Simulation summary

Q: What does r²SCAN+rVV10 give for the reaction O-Hf(C5H5)(NMe2)2* + H2O → O-Hf(C5H5)(NMe2)(OH)* + HNMe2 (co-reactant's ligand exchange; following O-H* + HfCp(NMe2)3 → O-Hf(C5H5)(NMe2)2* + HNMe2; the grafted Hf is bonded to two O and one OH of the surface) on hydroxylated (001) surface of monoclinic HfO2, bearing 7.6 bridging OH groups per square nanometre (1.06 nm² cell)?
A: The length of the newly formed Hf-O bond in the product is 1.99 angstrom.